Simulation summary

Crystal; Symmetry; System; Method; Plasma energy in r2SCAN, with any correction for spin-orbit coupling [eV]
OsIr3Al4; P4/mmm, no. 123; -; the bands' velocities (r2SCAN, with PBEsol's spin-orbit correction); 5.24
KBaCu2Sb2; P-3m1, no. 164; spin-orbit: if heavy; the bands' velocities (r2SCAN, with PBEsol's spin-orbit correction); 3.23